Calculated properties

tantalum ruthenium silicide TaRu₅Si₄ (P4/mmm)
functional: MACE-MPA-0 (machine-learned potential)
shear modulus (VRH average): 105.0 GPa
VRH Young's modulus: 280.6 GPa
c11: 511.2 GPa
c12: 168.3 GPa
c13: 186.5 GPa
c33: 455.9 GPa

Mo-Rh-Pt compound MoRh₃Pt₄ (I4/mmm)
functional: PET-OMat-S (machine-learned potential)
shear modulus (VRH average): 102.8 GPa
VRH Young's modulus: 270.5 GPa
c11: 350.3 GPa
c12: 183.2 GPa
c13: 202.5 GPa
c33: 322.4 GPa